DFT results

According to r²SCAN, Na3Li4Cu2Cl11 (#2) has a volume of 21.3 Å³/atom.
According to PBE, EuB2C2 (#140) has a volume of 11.1 Å³/atom.